Pd4LaGe2 (P42/mnm, #136), point defect Al_Ge, substituted fraction x = 1/8 / PET-OMat-S (machine-learned potential) / substitution energy -0.2 eV
AlInSrTe4, slab cut parallel to the (100) plane, thickness t ≈ 12 Å (ordered-cell indices), S substitution at the outermost Te sites / PBEsol / calculated smallest direct gap 1.421 eV
NbTiCN (100) (C2/m, #12), slab thickness = 8.7 Å / vdW-DF3-opt1 / density of states within about 0.2 eV of the Fermi level 0.435 states/eV per atom
CdZn3O4 (Pm), neutral Cd vacancy (site 1 of 2), 32-atom cell / SOGGA (remark: doubtful: the moment doesn't fit the electron count, so bands are partly filled on this k-mesh) / net spin moment of the cell 1.387 μB / largest spin moment on one atom 0.317 μB
WMoGeSi3 (P4mm), Sn substituting for Si (next to 4 Ge, 1 Mo, 1 Si and 4 W), 1 in 12 / PBEsol / density of states within about 0.4 eV of the Fermi level 0.175 states/eV per atom
Rh2Ti (010) (Cmmm, #65), slab thickness = 11.8 Å / r2SCAN / density of states within about 0.2 eV of the Fermi level 0.818 states/eV per atom
tetragonal bismuth(III) oxychloride (P4/nmm, #129), 2D sheet, 1-layer / PBE0@PBE / ionization energy 8.5 eV
Ag2ScO4 (I41/a, #88) / r2SCAN / calculated band gap 0.0 eV
Bi2EuO4Cl (P4/mmm, #123), point defect Bi_Eu^{0}, 32-atom host supercell / PBEsol / mean outward shift of the defect site's first shell of neighbours 0.038 Å / largest shift of a host atom 0.039 Å
NiVSi (P3m1, #156), point defect Ga_Si (next to 4 Ni and 6 V), substituted fraction x = 1/12 / r2SCAN (remark: doubtful) / substitution energy 0.5 eV
Mg5Ca3C16 (Fmmm, #69) / HSE06 (remark: doubtful: the cell and its end members may not have kept one structure) / energy of mixing from MgC2 and CaC2 in the P42/mnm structure 18.30 meV/atom
AuKC2 (P4/mmm, #123), point defect Ag_Au, substituted fraction x = 1/8 / r2SCAN / lattice constant a 4.252 Å / lattice constant c 5.205 Å / mean distance from the doped site to its 2 nearest neighbours 2.003 Å / change in volume per atom 0.201 %
LiAlSi2O6 (C222) / DD-RSH-CAM / calculated band gap 9.8 eV
Al3In2As5 (010) (Cm, #8), slab thickness = 6.2 Å / HISS / calculated band gap 1.3 eV
InGaSe3 (Cc), (010) surface, 6.0 Å film / HISS / ionization energy 6.8 eV
Ag3Cu3O2 (P1, #1) / r²SCAN+D4 / calculated band gap 0.0 eV